DFT results

Task: estimate the WC result for tetragonal Y5SnTe4 [I4/m].
Answer: electronic DOS in a window of about ±0.4 eV centered on the Fermi energy 0.480 states/eV per atom

Task: estimate the r2SCAN+D3(BJ) result for the (100) surface plane of tetragonal In4GaAs2Sb3 [I-4m2] (6.7 Å slab).
Answer: calculated smallest direct gap 0.359 eV

Q: What does SevenNet-l3i5 (machine-learned potential) give for Ga substituting for Zn in W2Rh9Zn [P4/mmm] (1 in 4)?
A: The substitutional energy is -0.4 eV.

Q: What does EV93 give for the (101) surface plane of tetragonal Cu2ZnBr4 [I-42m] (5.0 Å slab)?
A: The calculated VBM–CBM gap is 2.1 eV.

Q: What does DFT-LDA give for rhombohedral Hf2MnCo3 [R-3m]?
A: The magnetic moment per atom is 0.4 μB per atom.

Task: estimate the HSE06 hybrid DFT result for a neutral Rh-on-Li antisite defect (RhLi) in layered LiRhO2 (28 atoms per supercell).
Answer: calculated widest DOS gap near the Fermi level E_F 2.017 eV, calculated energy separation between the highest filled and lowest empty states 2.017 eV, net spin magnetic moment per cell 2 μB and maximum spin magnetic moment on a single atom 1.466 μB

Q: What does WC give for tetragonal NaAgGa2Se4 [I-4]?
A: The calculated VBM–CBM gap is 0.9 eV.

Task: estimate the MGGAC result for cubic PtZn3 [Pm-3m].
Answer: electronic DOS in a window of about ±0.4 eV centered on the Fermi energy 0.270 states/eV per atom

Task: estimate the rVV10 result for an atomically thin sheet of tetragonal Pd5SnSe2 [I4/mmm] (1L) (remark: doubtful).
Answer: electronic DOS in a window of about ±0.2 eV centered on the Fermi energy 0.522 states/eV per atom

Q: What does r2SCAN meta-GGA give for triclinic TiZn2Al5 [P-1]?
A: The lattice parameter a is 3.860 Å, the unit-cell edge length b is 3.899 Å, the lattice parameter c is 8.680 Å, the ρ_calc is 4.108 g cm⁻³, the average nearest-neighbour interatomic distance is 2.629 Å and the average distance d_avg from Ti to the 12 nearest atoms is 2.800 Å.

Q: What does TM give for orthorhombic W2C?
A: The electronic DOS in a window of about ±0.4 eV centered on the Fermi energy is 0.477 states/eV per atom.

Q: What does PET-OMat-S (machine-learned potential) give for rhombohedral K3Au3As2 [R-3m]?
A: The average volume per atom is 29 Å³ per atom.

Q: What does HSE06 hybrid DFT give for monoclinic Ga6Al4As5P3Sb2 [C2]?
A: The formation energy per atom is -0.5 eV atom⁻¹.

Task: estimate the DFT-LDA result for the (10-10) surface plane of trigonal La3BiSe2 [P-3m1] (11.4 Å slab).
Answer: electronic DOS in a window of about ±0.2 eV centered on the Fermi energy 0.617 states/eV per atom

Task: estimate the r2SCAN+D3(BJ)-ATM result for S substituting for O (next to 2 Nb) in KNbO3 [P4mm] (1 in 24).
Answer: substitutional energy 4.2 eV

Q: What does HISS give for the (100) surface of Nb2Ti3C5 [C2/m] (17.8 Å film)?
A: The workfunction is 4.0 eV.

Q: What does rVV10 give for Ge3AsP2 [C2/m]?
A: The minimum optical phonon frequency ω_min at the Γ point (imaginary modes negative) is 64.38 cm⁻¹.

Task: estimate the MACE-MPA-0 (machine-learned potential) result for orthorhombic Na3H2I [Immm].
Answer: average volume per atom 21 Å³ per atom

Q: What does HSEsol give for the (100) surface plane of tetragonal LaGa3Al [I4mm] (4.5 Å slab) (remark: doubtful)?
A: The electronic DOS in a window of about ±0.2 eV centered on the Fermi energy is 0.614 states/eV per atom.

Q: What does vdW-DF-C09 give for a neutral P-on-As antisite defect (PAs) (site 1 of 2) in orthorhombic Ga7PAs2Sb4 [Imm2] (28-atom host supercell, chemical potentials taken from the elemental phases) (remark: doubtful: it includes the strain energy of another functional's geometry)?
A: The defect formation enthalpy ΔH_f is 0.0 eV.

Q: What does PET-MAD-S 1.6 (machine-learned potential) give for monoclinic Ba4PoI4 [C2/m]?
A: The average volume per atom is 47 Å³ per atom.

Task: estimate the HISS result for ZrGe3O8 [P2].
Answer: Θ_D (elastic) 614.3 K

Q: What does r2SCAN meta-GGA give for a neutral Ru vacancy in La2RuZn3 [R-3m] (24-atom cell, from the pure elements)?
A: The defect formation enthalpy ΔH_f is 1.0 eV.

Task: estimate the DFT (PBEsol) result for the (010) surface plane of orthorhombic RuCo2Ni2Al5 [Amm2] (8.0 Å slab).
Answer: workfunction 4.9 eV